Calculated properties

When tetragonal Al$_2$SiO(110) surface in I-42d (top layer Al, then SiO) is calculated with r²SCAN, the work function is 4.45 eV.